Calculated properties

LaBi3O4S2 (Pc) / r²SCAN / V/N 18.5 Å^3/atom
PdPS (No. 13) / r2SCAN+rVV10 / density 5.01 g/cc / decomposition energy (negative if stable) 15 meV/atom / atomisation energy per atom 4.18 eV/atom; vs experiment: PdPS (PdPS type, Pbcn): density = 5.23 g/cm³ (298 K, X-ray density)
Li₄Sr₃Si₂N₆ (No. 12) / r²SCAN / density 3.91 g/cc / decomposition energy (negative if stable) -17 meV/atom / atomisation energy per atom 4.39 eV/atom
SnS₈F₂ (No. 1) / HSE06 / calculated direct band gap 3.24 eV
ErGa₃ (No. 221) / PBE / density 8.14 g/cc / decomposition energy (negative if stable) -38 meV/atom / D(EF) 0.44 per eV per atom
hexagonal La₂O₂S, gap: HSE06, wavelength: 532, thickness: 500 / r2SCAN+rVV10 with independent particles and HSE06's gap, at long wavelengths / static refractive index in the independent-particle approximation 2.16 / independent-particle birefringence Δn in the long-wavelength limit 0.014; vs experiment: refractive index = 2.2 (hexagonal, single crystal)
RuBi₄Br₂ (No. 12) / r2SCAN+rVV10 (remark: or more) / highest hole effective mass in any crystal direction 50 m0
LuAu₂ (No. 139) / r²SCAN / formation energy per atom -0.92 eV/atom
SnO2 (I4/m) / r²SCAN / calculated E_gap 2.62 eV; vs experiment: SnO2 (P42/mnm): band gap = 3.5 eV (n-type electrode)
YGaS₂ (No. 166) / HSE06 / magnetic moment 0.00 Bohr magnetons per atom
AlSCl (No. 62) / r2SCAN+rVV10 / density 2.16 g/cc / decomposition energy (negative if stable) 30 meV/atom / atomisation energy per atom 4.21 eV/atom; vs experiment: AlSCl (orthorhombic): density = 1.87 g/cm³
Sr₂BeSi₂O₇ (No. 113) / r²SCAN / magnetic moment 0.00 Bohr magnetons per atom
KBeB₃O₆ (No. 146) / r²SCAN / calculated E_gap 6.04 eV
PbCdCl₄ (No. 88) / r²SCAN / high-frequency dielectric constant 3.90
KSb (No. 14) / r2SCAN+rVV10 / relative coherence contribution to the lattice thermal conductivity at 300 K (dispersion-corrected r2SCAN) 15 % / mean phonon Γ/ω (r2SCAN+vdW, 300 K) 3.7 % / r2SCAN BTE mean free path Λ50 at 50% thermal conductivity accumulation at 300 K 17.4 nm / average lattice thermal conductivity κL at 300 K without isotope scattering (Boltzmann transport equation, r2SCAN) 0.76 W m⁻¹ K⁻¹ / r2SCAN BTE 4ph share of heat-carrying phonon scattering at T = 300 K 7 % / κL along the highest-κ direction at 300 K (r2SCAN, BTE) 0.99 W m⁻¹ K⁻¹
spinel ZnGa2O4 (Fd-3m), gap: G0W0 / the Bethe-Salpeter equation (on r2SCAN's bands, from G0W0's gap) / calculated optical gap (first bright exciton, based on the G₀W₀ band gap) 5.07 eV
CsBiS₂ (No. 166) / r2SCAN+rVV10 / density 5.60 g/cc / decomposition energy (negative if stable) -27 meV/atom / atomisation energy per atom 3.30 eV/atom
3R-Ta2CS2 (R-3m) / r2SCAN, for the best-conducting or the mean polarisation / lowest plasmon energy for the electric field along the most conductive direction or averaged over directions 22.80 eV
Ba2Y5Mg6 (I4/mmm) / r²SCAN / formation energy per atom -0.06 eV/atom
fluorite-type CoSi2 (Fm-3m) / r²SCAN / electrical resistivity due to phonon scattering at 300 K in the direction of highest conductivity, calculated with r²SCAN 9.01 uOhm cm / ratio of the largest to the smallest principal resistivity calculated with r2SCAN 1 / phonon-limited electrical resistivity at 77 K from the Ziman formula 0.74 uOhm cm / temperature coefficient of the phonon-limited resistivity at 300 K in r2SCAN 0.42 % per K / Drude relaxation time at 300 K (r2SCAN) 12.6 fs / intraband plasma energy at the r2SCAN level 6.55 eV; vs experiment: plasma energy = 5.8 eV (optical)
NaNO₃ (No. 9) / PBEsol, for one domain at 0 K / unsigned longitudinal piezoelectric modulus d in the c direction 9.3 pC/N
K₃BF₆ (No. 225) / r²SCAN / V/N 13.7 Å^3/atom
SrMgSi (No. 62) / r2SCAN with independent particles and r2SCAN's gap, where absorption reaches 1 per μm (remark: by direct transitions alone, 0.48 eV above the indirect gap) / photon energy at which the absorption coefficient reaches 1 μm⁻¹ 0.72 eV
Na3As-type Na₃Sb / r2SCAN+rVV10 / calculated E_gap 0.98 eV; vs experiment: band gap = 1.1 eV (hexagonal, Na3As type, n-type)